Calculated properties

[r2SCAN] Na₂CaSnSTe₃ in Cm, +2% biaxial strain in the (100) plane: energy relative to the unstrained cell = 2.835 meV/atom, mean in-plane stress, positive in tension = 0.606 GPa
[BLYP+D3] monoclinic Ba₂BiSbO₆, +1% uniaxial strain along [100]: energy relative to the unstrained cell = 0.721 meV/atom, uniaxial stress, positive in tension = 1.350 GPa